## Nb4Mo5 in P-3m1
r2SCAN results
11 component of the elastic stiffness tensor in Voigt notation: 346 GPa
12 component of the elastic stiffness tensor in Voigt notation: 162 GPa
13 component of the elastic stiffness tensor in Voigt notation: 183 GPa
33 component of the elastic stiffness tensor in Voigt notation: 322 GPa
44 component of the elastic stiffness tensor in Voigt notation: 118 GPa
14 component of the elastic stiffness tensor in Voigt notation: 32.0 GPa

## orthorhombic La₃Si₄ (lanthanum silicide) in Immm, orthorhombic
r2SCAN results
11 component of the elastic stiffness tensor in Voigt notation: 144 GPa
12 component of the elastic stiffness tensor in Voigt notation: 61.9 GPa
13 component of the elastic stiffness tensor in Voigt notation: 32.2 GPa
22 component of the elastic stiffness tensor in Voigt notation: 115 GPa
23 component of the elastic stiffness tensor in Voigt notation: 44.8 GPa
33 component of the elastic stiffness tensor in Voigt notation: 164 GPa

## rhombohedral Ba-Mg-Ag-Au compound BaMg₂AgAu₄ in R3̄m, rhombohedral
r2SCAN results
11 component of the elastic stiffness tensor in Voigt notation: 94.8 GPa
12 component of the elastic stiffness tensor in Voigt notation: 54.8 GPa
13 component of the elastic stiffness tensor in Voigt notation: 38.3 GPa
33 component of the elastic stiffness tensor in Voigt notation: 91.5 GPa
44 component of the elastic stiffness tensor in Voigt notation: 19.9 GPa
14 component of the elastic stiffness tensor in Voigt notation: -12.9 GPa

## orthorhombic Ta-Ru-Pt compound Ta₃Ru₃Pt₂ in Pmmm, orthorhombic
r2SCAN results
44 component of the elastic stiffness tensor in Voigt notation: 176 GPa
55 component of the elastic stiffness tensor in Voigt notation: 116 GPa
66 component of the elastic stiffness tensor in Voigt notation: 150 GPa